Calculated properties

## oxidative addition reaction CoCl2 + SiH4 → CoH(SiH3)Cl2 in the gas phase
CCSD(T)//ωB97X-D3(BJ) results
remark: the same calculation in ωB97M-V missed its lab check on activation energies; a large T1 diagnostic; a lower saddle may exist; part of the path wasn't followed, so the barrier may be higher; its basis overbinds saddles with such heavy atoms, so the barrier is probably too low
transition-state enthalpy at 298 K (relative to the separated reactants, sextet path): 367.4 kJ/mol

## gas-phase reaction RuO4 + Si(NH2)(OSiH3)3 → RuO3(OSi(OSiH3)3)(NH2), second reactant: a molecular model of an amino group on oxide; surface modeled: silicon oxynitride
ωB97M-V//ωB97X-D3(BJ) (ωB97X-V for some structures) results
remark: not checked against measurements; one step's saddle wasn't found in DFT
ΔHTS (298 K, singlet, step 2 of 2, vs. separated reactants): 74.7 kJ mol⁻¹

## the gas-phase ligand exchange WH2Cp2 + AlH3 → WH3Cp + AlH2Cp
PW6B95-D3(BJ)//ωB97X-D3(BJ) results
remark: not checked against measurements; one step's saddle wasn't found in DFT; strong spin-orbit coupling is left out
ΔHTS (298 K, singlet, step 1 of 2, vs. separated reactants): 58.2 kJ mol⁻¹

## gas-phase ligand exchange CoCp2 + AlCl3 → CoCpCl + AlCpCl2
PBE0-D3(BJ)//ωB97X-D3(BJ) results
remark: not checked against measurements; spin-contaminated
transition-state enthalpy at 298 K (relative to the separated reactants, doublet path, step 2 of 2): -30.0 kJ/mol

## the gas-phase silylation Ir(EtCp)(cod) + SiH4 → Ir(SiH3)(cod) + EtCpH, EtCpH: 1-ethylcyclopentadiene, cod: 1,5-cyclooctadiene
PW6B95-D3(BJ)//ωB97X-D3(BJ) results
remark: not checked against measurements
ΔHTS (298 K, singlet, step 1 of 2, vs. separated reactants): 97.9 kJ mol⁻¹

## gas-phase silylation Rh(acac)(cod) + Si2H6 → Rh(SiH3)(cod) + SiH3OC(CH3)(CHC(CH3)(O)), acac: acetylacetonate, cod: 1,5-cyclooctadiene
ωB97M-V//ωB97X-D3(BJ) results
remark: not checked against measurements; a far lower saddle may exist
ΔHTS (298 K, singlet, step 1 of 2, vs. separated reactants): 42.3 kJ mol⁻¹

## the gas-phase ligand exchange RhCl(CO)2 + AlH(CH3)2 → RhH(CO)2 + Al(CH3)2Cl
PBE0-D3(BJ)//ωB97X-D3(BJ) results
remark: not checked against measurements
ΔHTS (298 K, singlet, step 2 of 2, vs. separated reactants): -196.0 kJ mol⁻¹

## the gas-phase oxidative addition Ir(CH2CHCH2)(CO)2 + H2 → IrH2(CH2CHCH2)(CO)2
ωB97M-V//ωB97X-D3(BJ) results
remark: this method missed its lab check on activation energies; DFT didn't confirm the whole path
ΔHTS (298 K, singlet, step 1 of 2, vs. separated reactants): 16.0 kJ mol⁻¹

## gas-phase reaction HfI4 + HOSiH2OSiH2OH → Hf(OSiH2OSiH2OH)I3 + HI, path: proton relay through the neighboring OH; second reactant: a molecular model of a pair of neighbouring silanols; surface modeled: silica
r2SCAN-D4//ωB97X-D3(BJ) results
remark: not checked against measurements; the direct proton transfer may be lower
ΔHTS (298 K, singlet, step 2 of 2, vs. separated reactants): -60.7 kJ mol⁻¹

## vapor-phase conversion of RhCl(CO)2 and AlH3 into RhH(CO)2 and AlH2Cl by exchange of ligands
CCSD(T)//ωB97X-D3(BJ) results
remark: not checked against measurements; its basis overbinds saddles with such heavy atoms, so the barrier is probably too low
ΔHTS (298 K, singlet, step 2 of 2, vs. separated reactants): -204.1 kJ mol⁻¹

## the gas-phase protolysis Ru(C2H5)Cp(CO)2 + HCOOH → Ru(HCOO)Cp(CO)2 + C2H6
PBE0-D3(BJ)//ωB97X-D3(BJ) results
remark: the same calculation in ωB97M-V missed its lab check on activation energies; one step's saddle wasn't found in DFT
ΔHTS (298 K, singlet, step 1 of 2, vs. separated reactants): 100.2 kJ mol⁻¹

## the gas-phase protolysis TaCl5 + N2H4 → Ta(NH2NH)Cl4 + HCl
CCSD(T)//ωB97X-D3(BJ) results
remark: the same calculation in ωB97M-V missed its lab check on activation energies; its basis overbinds saddles with such heavy atoms, so the barrier is probably too low
ΔHTS (298 K, singlet, step 2 of 2, vs. separated reactants): -32.5 kJ mol⁻¹